Simulation summary

compound & symmetry & system & functional & remark & result & observed \\
\hline
scandium orthoniobate (ScNbO$_4$) & P$\bar{4}$m2 & on the lattice of YNbO4 & DFT (PBE) & - & hole mass (harmonic mean over directions) 1.772 m_e & - \\
yttrium gallium aluminum nitride YGaAl$_2$N$_4$ & P3m1 & on the lattice of InGaAl2N4 & revPBE & - & hole mass (harmonic mean over directions) 0.814 m_e & - \\
SnGeSi$_2$O$_8$ & Cmm2 & -2% biaxial strain in the (001) plane & r2SCAN meta-GGA & - & hole mass (harmonic mean over directions) 1.343 m_e; energy relative to the unstrained cell 11.61 meV/atom; mean in-plane stress, positive in tension -9.955 GPa & - \\
GaAl5Sb6 & P3m1 & - & DFT-LDA & - & hole mass (harmonic mean over directions) 0.152 m_e & - \\
SnGeSiN$_4$ & Pm & -1% uniaxial strain along [100] & DFT (PBEsol) & doubtful & hole mass (harmonic mean over directions) 3.661 m_e & - \\
Pt$_3$Cs$_2$S$_2$Se$_2$ & Fmm2 & +3% uniaxial strain along [100], other dimensions held & DFT (PBEsol) & - & hole mass (harmonic mean over directions) 1.026 m_e; energy relative to the unstrained cell 4.422 meV/atom; uniaxial stress, positive in tension 1.699 GPa & - \\
B2NP & Pmm2 & - & rev-vdW-DF2 & doubtful & hole mass (harmonic mean over directions) 0.479 m_e & - \\
Ga$_4$InAlP$_4$As$_2$ & Cm & +1% biaxial strain in the (100) plane & DFT (PBEsol) & - & hole mass (harmonic mean over directions) 0.181 m_e; energy relative to the unstrained cell 2.295 meV/atom; mean in-plane stress, positive in tension 1.662 GPa & - \\
barium aluminum tantalate (Ba$_2$AlTaO$_6$) & P4/mmm & -1% biaxial strain in the (100) plane & DFT (PBEsol) & doubtful & hole mass (harmonic mean over directions) 1.371 m_e & - \\
magnesium zinc telluride MgZnTe$_2$ & P3m1 & -2.4% biaxial strain in the (0001) plane & DFT (PBEsol) & - & hole mass (harmonic mean over directions) 0.307 m_e; energy relative to the unstrained cell 9.802 meV/atom; mean in-plane stress, positive in tension -2.032 GPa & - \\
YScIn2N4 & Cm & - & DFT-LDA & - & hole mass (harmonic mean over directions) 0.541 m_e & - \\
thallium magnesium zinc hydride Tl$_2$MgZnH$_6$ & Fm$\bar{3}$m & +2.4% biaxial strain in the (110) plane, other dimensions held & DFT-LDA & doubtful & hole mass (harmonic mean over directions) 0.668 m_e & - \\
scandium gallium aluminum nitride ScGaAlN$_3$ & P3m1 & +3.6% shear strain between [1-100] and [11-20] & DFT (PBE) & - & hole mass (harmonic mean over directions) 0.602 m_e; energy relative to the unstrained cell 6.372 meV/atom; shear stress 5.704 GPa & - \\
NaSbSeTe & - & atomically thin sheet, +2.4% uniaxial strain along a shortest lattice vector, other dimensions held & RPBE & - & hole mass (harmonic mean over directions) 0.297 m_e; energy relative to the unstrained cell 2.788 meV/atom; uniaxial stress, positive in tension 1.482 N/m & - \\
Hf2TeSeS2 & - & ultrathin sheet, in-plane εxx = εyy = +0.5% & DFT (PBEsol) & - & hole mass (harmonic mean over directions) 0.197 m_e; energy relative to the unstrained cell 0.360 meV/atom; mean in-plane stress, positive in tension 0.416 N/m & - \\
CdSeMoO6 & - & sheet & rSCAN & - & hole mass (harmonic mean over directions) 2.460 m_e & - \\
BaSnS2 & P21/c & +1% biaxial strain in the (010) plane & DFT-LDA & - & hole mass (harmonic mean over directions) 0.423 m_e; energy relative to the unstrained cell 1.431 meV/atom; mean in-plane stress, positive in tension 0.935 GPa & - \\
barium lanthanum niobium oxide Ba$_2$LaNbO$_6$ & C2/m & -3.6% biaxial strain in the (001) plane & PW91 & - & hole mass (harmonic mean over directions) 2.090 m_e & - \\
LaScCu2O4 & C2/m & - & DFT (PBE) & doubtful & hole mass (harmonic mean over directions) 3.784 m_e & - \\
AgKBrI & R3m & - & DFT (PBE) & - & hole mass (harmonic mean over directions) 0.880 m_e & - \\
KHF2 & I4/mcm & +1.5% uniaxial strain along [100], other dimensions held & DFT-LDA & doubtful & hole mass (harmonic mean over directions) 4.482 m_e & - \\
Al3As2Sb & I-4m2 & - & MS2 & - & hole mass (harmonic mean over directions) 0.267 m_e & - \\
Ga6P4SbAs & Pm & -1.2% biaxial strain in the (001) plane & DFT-LDA & - & hole mass (harmonic mean over directions) 0.157 m_e & - \\
gallium(III) arsenide (GaAs) & - & -2.4% biaxial strain in the (001) plane, other dimensions held & GLLB-SC & - & hole mass (harmonic mean over directions) 0.106 m_e & unstrained GaAs (F-43m): hole mass 0.45 m_e (valence band mass) \\
cadmium scandium indium oxide CdScInO$_4$ & R3m & - & RPBE & doubtful & hole mass (harmonic mean over directions) 2.442 m_e & - \\
Al$_3$BP$_4$ & Cm & - & DFT (PBEsol) & - & hole mass (harmonic mean over directions) 0.399 m_e & - \\
Zr$_2$As$_3$PS$_{12}$ & Pm & - & BLYP & doubtful & hole mass (harmonic mean over directions) 1.065 m_e & - \\
Si$_3$GeN$_4$SeO & P1 & -1.5% biaxial strain in the (100) plane & r2SCAN meta-GGA & doubtful & hole mass (harmonic mean over directions) 1.844 m_e & - \\
AlGa2InO6 & R3 & - & DFT (PBE) & doubtful & hole mass (harmonic mean over directions) 1.681 m_e & - \\
strontium hafnium tin oxide Sr$_2$HfSnO$_6$ & P4/m & - & DFT (PBEsol) & - & hole mass (harmonic mean over directions) 1.108 m_e & - \\
NbS$_2$Cl$_2$ & C2/m & -0.8% uniaxial strain along [100] & GLLB-SC & doubtful & hole mass (harmonic mean over directions) 2.233 m_e & - \\
hafnium titanate (HfTiO$_4$) & Pnc2 & +2.4% biaxial strain in the (001) plane, other dimensions held & LAK & - & hole mass (harmonic mean over directions) 1.579 m_e & - \\